{"formula": "tetragonal InRh₄Sn₆", "sg": "I-42m", "xc": "MACE-MPA-0 (machine-learned potential)", "incompressibility [GPa]": 108}
{"formula": "PtNi2Te3Se2S", "sg": "P1", "xc": "SOGGA11", "remark": "doubtful: it includes the strain energy of another functional's geometry", "PtNi₂Te₃Se₃–PtNi₂Te₃S₃ mixing energy (R3 endmembers as reference) [meV/atom]": 4.652}
{"formula": "tetragonal AlCo₃Pt₂(101)", "sg": "P4/mmm", "case": "t_film = 10.4 Å", "xc": "MACE-MPA-0 (machine-learned potential)", "surface energy [J m-2]": 2.02}
{"formula": "orthorhombic Mg₅Sb(100)", "sg": "Cmmm", "case": "t_film = 11.1 Å", "xc": "r2SCAN+D3(BJ)", "density of states within about 0.2 eV of the Fermi energy [states/eV per atom]": 0.379}
{"formula": "orthorhombic CoIr₂Sc₃", "sg": "Cmmm", "xc": "PET-OMat-S (machine-learned potential)", "remark": "without LO-TO splitting", "maximum zone-center phonon frequency (no LO-TO splitting) [cm^-1]": 341}
{"formula": "SrCaNI", "sg": "R-3m", "case": "(11-20) surface, 7.7 Å film", "xc": "PBEsol+D3(BJ)", "E_vac − E_CBM [eV]": 1.73}
{"formula": "NbPt2", "case": "(110) film, about 10 Å thick, with Ti for the outermost Nb", "xc": "r²SCAN", "electron work function [eV]": 4.72}
{"formula": "orthorhombic AsB₃Ga₂InSb₅", "sg": "Pmm2", "xc": "r²SCAN", "mean interatomic distance between indium and its 4 nearest neighbouring atoms [Å]": 2.721}